Calculated properties

gas-phase reaction WF5 + SiH4 → WHF4 + SiH3F
functional: ωB97M-V//PBE0-D3(BJ)
remark: not checked against measurements
enthalpy of activation, ΔH‡, at T = 298 K for a single step, with separated reactants as the zero of enthalpy: 31.8 kJ/mol
one-step Gibbs free energy barrier at 298 K and 1 bar relative to the separated reactants: 78 kJ/mol
one-step Gibbs free energy barrier at 500 K and 1 bar relative to the separated reactants: 110 kJ/mol
one-step Gibbs free energy barrier at 700 K and 1 bar relative to the separated reactants: 141 kJ/mol

isolated slab with 8 metal-atom layers built from bulk P21/c Hf0.5Zr0.5O2 in the (-101) orientation, 3 H2O adsorbed on each side of the slab per 35 Å² cell, alternating Hf and Zr cation planes
functional: r²SCAN+rVV10
remark: not checked against measurements; sensitive to the arrangement of H
absolute value of the vacuum-level discontinuity across the film: 0.00 eV
ionisation potential shift relative to the clean slab (measured from the bulk valence band maximum, averaged over the two faces): -0.35 eV

YCo2B2 in I4/mmm
functional: HSE
remark: not checked against measurements
ballistic conductance per unit area across the (001) plane: 0.631 ×10¹⁵ S/m²
ballistic conductance per unit area across the (100) plane: 0.399 ×10¹⁵ S/m²
ballistic conductance per unit area across the (110) plane: 0.456 ×10¹⁵ S/m²
ballistic conductance per unit area across the (101) plane: 0.451 ×10¹⁵ S/m²
ballistic conductance per unit area across the (111) plane: 0.463 ×10¹⁵ S/m²
direction-averaged specific Sharvin conductance: 0.494 ×10¹⁵ S/m²

non-crystalline Ga-Zn oxide of metal composition Ga:Zn = 1:2, Ga atom (bonded to 4 O; 3.39 Å from the defect) at interstitial H (charge -1; as H on metal; nearest metals Zn at 1.6 Å, Zn at 1.8 Å, Zn at 2.8 Å, Zn at 3.2 Å and Ga at 3.3 Å)
functional: HSE06 on r²SCAN geometries
remark: such values missed their lab check; a learned potential made the glass; usually not the lowest form at this charge; includes a lasting rearrangement of the glass
⁷¹Ga QCC (C_Q): 20.9 MHz